alpha-quartz GeO2 [P3221]
functional: r2SCAN
remark: doubtful: it includes the strain energy of another functional's geometry
E_form: -1.75 eV per atom
experimental value: formation enthalpy -557.82 kJ/mol (hexagonal, 298 K)